Computed values

1. amorphous InGaZnO4 (cooled at 3 K/ps), O atom (bonded to 1 In and 2 Ga; 2.99 Å from the defect) at an O vacancy (charge 0; the missing O was bonded to 1 In and 2 Ga; nearest metals Ga at 1.7 Å, In at 1.9 Å, Ga at 2.4 Å, In at 3.3 Å and Ga at 3.4 Å): HSE06 on r2SCAN geometries (remark: such values missed their lab check; a learned potential made the glass) ¹⁷O C_Q 5.00 MHz
2. alpha-quartz silica, Al substitutional on Si next to a S substitutional on O (Al_Si–S_O), charge -1, atom: O with 1 Si at 1.58 Å and 1 Al at 1.73 Å, 1.7 Å from the defect: DFT-r2SCAN net Bader charge on O in the ground state -1.62 e, defect-induced change in the Bader charge on oxygen 0.00 e